1. zirconium triselenide (ZrSe<sub>3</sub>) (space group P2<sub>1</sub>/m), +0.75% [010]/[100] shear strain: GFN1-xTB (tight binding) (remark: doubtful: it relaxed to a cell whose proportions differ from the given one's by over 8%) strain energy E<sub>s</sub> 0.105 meV atom⁻¹, shear stress 0.187 GPa
2. SnGeP<sub>2</sub> (space group I-42d): SevenNet-l3i5 (machine-learned potential) (remark: doubtful: it relaxed to a cell whose proportions differ from the given one's by over 8%) heat of formation 0.1 eV/atom
3. Pt<sub>2</sub>CuAgGa<sub>4</sub> (space group Pm): vdW-DF2 calculated E<sub>gap</sub> 0.0 eV
4. ZrNb<sub>3</sub>Pt<sub>8</sub> (space group Immm): hybrid DFT (HSE06) DOS near E<sub>F</sub> (about ±0.4 eV) 0.285 states/eV per atom